formula	system	method	remark	most stable charge state [e]
an extra Mn atom in amorphous Si3N4	Fermi level at mid-gap	PBEsol on r²SCAN geometries	not checked against measurements; a learned potential made the glass; no lower charge was tried; the guest binds to a flaw of the glass in some cells; this method may prefer other sites	0.00